DFT results

Task: estimate the LAK on r2SCAN geometries result for the nearest metal to an H on metal at interstitial H (charge -1) in amorphous In-Ga-Zn oxide (In:Ga:Zn = 5:1:3) (remark: such values missed their lab check; a learned potential made the glass; some sites include a lasting rearrangement of the glass; most sites probably have a lower form).
Answer: size of the quadrupole coupling C_Q of ⁶⁷Zn (mean over 11 sites where that is Zn) 18.5 MHz, size of the quadrupole coupling C_Q of ⁶⁷Zn (lowest of 11 sites where that is Zn) 8.5 MHz, size of the quadrupole coupling C_Q of ⁶⁷Zn (highest of 11 sites where that is Zn) 33.2 MHz, scatter (1σ) of the size of the quadrupole coupling C_Q of ⁶⁷Zn (over 11 sites where that is Zn) 6.9 MHz, size of the quadrupole coupling C_Q of ⁶⁷Zn (mean over the 4 sites where it's bonded to 3 O and 1 H) 16.4 MHz and size of the quadrupole coupling C_Q of ⁶⁷Zn (mean over the 7 sites where it's bonded to 4 O and 1 H) 19.7 MHz

Q: What does r2SCAN meta-GGA give for the nearest metal to an H on metal at an O vacancy holding one H (charge -1; with two electrons trapped on metals) in amorphous indium zinc oxide with an atomic In:Zn ratio of 1:1 (remark: such values missed their lab check; a learned potential made the glass; most sites may ionize in a larger cell; some sites aren't minima in HSE06; most sites are probably less stable than at charge +1)?
A: The size of the quadrupole coupling C_Q of ⁶⁷Zn (mean over 12 sites where that is Zn) is 22.5 MHz, the size of the quadrupole coupling C_Q of ⁶⁷Zn (lowest of 12 sites where that is Zn) is 8.2 MHz, the size of the quadrupole coupling C_Q of ⁶⁷Zn (highest of 12 sites where that is Zn) is 54.7 MHz and the scatter (1σ) of the size of the quadrupole coupling C_Q of ⁶⁷Zn (over 12 sites where that is Zn) is 13.3 MHz.